## brookite TiO2 with 2 Ca for Ti and 2 O vacancies in 8 formula units, lowest-energy configuration found, zero stress, space group P1
r2SCAN+rVV10 results
remark: not checked against measurements; the brookite cell is probably only metastable; the brookite cell is partly reconstructed; the brookite cell's phonons weren't tested
mean bond length of Ti: 1.910 Å
effective coordination number of Ti: 5
mean bond length of Ca: 2.345 Å
effective coordination number of Ca: 5.8